hcp Ni (P63/mmc, no. 194) by PBE => density of states within about 0.2 eV of the Fermi energy 1.962 states/eV per atom, spin polarization near the Fermi level -83.39 %, maximum site-projected spin moment 0.696 μB [lab value: Ni (fcc, Fm-3m): ordered moment 0.6 μB (for Ni, 0 K, neutron diffraction)]
face-centered cubic Pd by r²SCAN+rVV10 => density of states within about 0.2 eV of the Fermi energy 2.053 states/eV per atom, mean Fermi velocity ⟨vF⟩ 2.923 10⁵ m/s, ħω_p (directional average) 7.364 eV, directionally averaged resistivity–mean free path product 4.393 10⁻¹⁶ Ω m² [lab value: plasma energy 6.5 eV (crystalline, Drude range up to 0.16 eV, damping 0.16 eV, optical)]
L12 ScPd3 (Pm-3m) by PBE => density of states within about 0.2 eV of the Fermi energy 0.644 states/eV per atom, mean Fermi velocity ⟨vF⟩ 3.673 10⁵ m/s
orthorhombic W6Mo (Fmmm, no. 69) by PBEsol => density of states within about 0.2 eV of the Fermi energy 0.493 states/eV per atom
MnP-type PtGe (Pnma, no. 62), [010] axis strained uniaxially by -2% by r²SCAN+rVV10 => density of states within about 0.2 eV of the Fermi energy 0.233 states/eV per atom
cubic GeSb (Pm-3m, no. 221) by r2SCAN => density of states within about 0.2 eV of the Fermi energy 0.503 states/eV per atom, mean Fermi velocity ⟨vF⟩ 14.77 10⁵ m/s
Pt2SnSi (Pmn21), +2% biaxial strain in the (001) plane by PBEsol => density of states within about 0.2 eV of the Fermi energy 0.300 states/eV per atom, average in-plane stress (σxx + σyy)/2 (tensile > 0) 3.673 GPa
rhombohedral NbSiC2 (R3m, no. 160) by PBEsol => density of states within about 0.2 eV of the Fermi energy 0.458 states/eV per atom, mean Fermi velocity ⟨vF⟩ 3.422 10⁵ m/s
orthorhombic TiSnS4 (Cmmm, no. 65) by PBE (remark: doubtful) => density of states within about 0.2 eV of the Fermi energy 0.123 states/eV per atom
α-Ti (P63/mmc), -2.4% biaxial strain in the (10-10) plane by r2SCAN => density of states within about 0.2 eV of the Fermi energy 0.929 states/eV per atom, mean Fermi velocity ⟨vF⟩ 3.019 10⁵ m/s
θ-CuGa2 (P4/mmm, no. 123) by r2SCAN => density of states within about 0.2 eV of the Fermi energy 0.250 states/eV per atom, mean Fermi velocity ⟨vF⟩ 11.64 10⁵ m/s
tetragonal CuAlO2 (I-42d, no. 122), (001) in-plane biaxial strain of +2.4% by PBE (remark: doubtful) => density of states within about 0.2 eV of the Fermi energy 0.072 states/eV per atom
tetragonal Ta2NbWRu4 (P4mm, no. 99), 4 GPa by r2SCAN => density of states within about 0.2 eV of the Fermi energy 0.846 states/eV per atom
tetragonal CuS (P42/mmc, no. 131), [110] axis strained uniaxially by +1% by PBE => density of states within about 0.2 eV of the Fermi energy 0.398 states/eV per atom, mean Fermi velocity ⟨vF⟩ 6.138 10⁵ m/s, strain energy per atom 0.045 meV/atom, uniaxial stress (+ tensile, − compressive) 0.099 GPa
HfVS2Se2, 2D form by PBEsol => density of states within about 0.2 eV of the Fermi energy 0.458 states/eV per atom, spin polarization near the Fermi level 64.90 %, maximum site-projected spin moment 1.018 μB
orthorhombic AuCu2Sn (Pmmn, no. 59) by LDA => density of states within about 0.2 eV of the Fermi energy 0.259 states/eV per atom
B11 TiAg (P4/nmm, no. 129) by r2SCAN => density of states within about 0.2 eV of the Fermi energy 0.404 states/eV per atom, mean Fermi velocity ⟨vF⟩ 4.530 10⁵ m/s
hexagonal BiTaTe4 (P-6m2, no. 187) by PBEsol => density of states within about 0.2 eV of the Fermi energy 0.856 states/eV per atom
orthorhombic ordered NbGa0.75Al0.25 (Pmmm, no. 47) by RPBE => density of states within about 0.2 eV of the Fermi energy 0.523 states/eV per atom
orthorhombic AuPb4 (Ccce, no. 68) by PBEsol => density of states within about 0.2 eV of the Fermi energy 0.500 states/eV per atom
orthorhombic HfNb4N5 (Immm, no. 71), 5 GPa by PBE => density of states within about 0.2 eV of the Fermi energy 0.344 states/eV per atom
hexagonal LaAg3Si2 (P6/mmm, no. 191) by PBEsol => density of states within about 0.2 eV of the Fermi energy 0.449 states/eV per atom
tetragonal Si2Bi2O (I4/mmm, no. 139) by MS2 => density of states within about 0.2 eV of the Fermi energy 0.354 states/eV per atom
orthorhombic WMoGeSi3 (Amm2, no. 38) by PBE => density of states within about 0.2 eV of the Fermi energy 0.116 states/eV per atom
hexagonal Ti3Co3Ge2Si (P-62m, no. 189), ε_biax = -4.5% in the (0001) plane, all other strains zero by PBEsol => density of states within about 0.2 eV of the Fermi energy 0.625 states/eV per atom, maximum site-projected spin moment 0.000 μB, average in-plane stress (σxx + σyy)/2 (tensile > 0) -24.57 GPa
WMoPt2 (Pm), +3% uniaxial strain along [001] by PBEsol => density of states within about 0.2 eV of the Fermi energy 0.762 states/eV per atom, strain energy per atom 12.75 meV/atom, uniaxial stress (+ tensile, − compressive) 8.356 GPa
cubic ordered Ta0.25Nb0.75 (Pm-3n, no. 223) by PBEsol (remark: doubtful) => density of states within about 0.2 eV of the Fermi energy 1.308 states/eV per atom
NbReTe4 (P-6m2) by MS2 => density of states within about 0.2 eV of the Fermi energy 0.799 states/eV per atom
tetragonal PbCdS2 (P4/mmm, no. 123) by LDA (VWN) => density of states within about 0.2 eV of the Fermi energy 0.151 states/eV per atom, mean Fermi velocity ⟨vF⟩ 6.039 10⁵ m/s
trigonal HfSTe (P3m1, no. 156), [11-20] axis strained uniaxially by +1% by PBE+D3(BJ) => density of states within about 0.2 eV of the Fermi energy 0.209 states/eV per atom, mean Fermi velocity ⟨vF⟩ 3.766 10⁵ m/s, strain energy per atom 0.578 meV/atom, uniaxial stress (+ tensile, − compressive) 0.896 GPa
WReS4 (P-6m2), at 6 GPa by rSCAN => density of states within about 0.2 eV of the Fermi energy 0.427 states/eV per atom, spin polarization near the Fermi level 24.40 %, maximum site-projected spin moment 0.435 μB
monoclinic Ir3NiSi4 (Pm, no. 6) by revPBE => density of states within about 0.2 eV of the Fermi energy 0.258 states/eV per atom